We ran DFT-r2SCAN on La3YLu2O9 (space group P3m1) (+1% uniaxial strain along [0001]) and found that its mean atomic volume is 15 A^3/atom.